Simulation summary

According to r2SCAN ΔSCF on r2SCAN+rVV10 geometries, a surface Mo atom (bonded to 10 Mo, and to F of the adsorbate; 0.1 Å above the adsorbate-free surface's top heavy atom) beside reacted SiMe3F (split into C2H6FSi (on Mo) and CH3 (on Mo)) on clean (110) surface of molybdenum (θ = 0.89 nm⁻²) (remark: its lab check passed, but had no case like this; other products may be lower) has a Mo 3d5/2 core-level binding energy (CLBE, Fermi-level reference, aligned to one measured peak) of 227.85 eV, a ΔBE(Mo 3d5/2) vs. the substrate peak of -0.04 eV, a Mo 3d5/2 core-level shift excluding final-state screening, relative to the same line of the substrate of 0.08 eV and a final-state component of the Mo 3d5/2 CLS (referenced to the substrate line) of -0.12 eV.